{"compound": "bare (001) surface of C54-TiSi2", "system": "surface Ti atom (bonded to 8 Si, and to N of the adsorbate; level with the adsorbate-free surface's top heavy atom) beside intact adsorbed pyridine, adsorption density 0.64 nm⁻²", "method": "r2SCAN+rVV10", "remark": "the thin slab distorts; the surface is metastable, as it has a lower form", "shortest bond length Ti-Si [Å]": 2.57, "longest bond length Ti-Si [Å]": 2.92, "bond length Ti-N (to the adsorbate) [Å]": 2.29}